Simulation summary

orthorhombic ZrO2 (space group Pbca, antipolar), clamped to the polar phase's (011) plane at -3% biaxial strain, in its own lowest orientation; r2SCAN meta-GGA (remark: not checked against measurements); relative energy (polar Pca2_1 film = 0): -15.7 meV per formula unit